First-principles data

Task: estimate the PBEsol result for the band of the O-H stretch of weakly hydrogen-bonded OH bonded to Si (one mode per cell) at the reacting site before the step Si-O-H* + HfCl4 → Si-O-HfCl3* + HCl (earlier: SiCl4 binds at O-H and loses Cl as HCl, then H2O replaces the grafted group's Cl with OH, releasing HCl (three times)) on hydroxylated α-cristobalite SiO2(101) (single silanols, 4.9 OH/nm²) (cell area 1.6 nm²).
Answer: average length of the stretching bonds 0.977 Å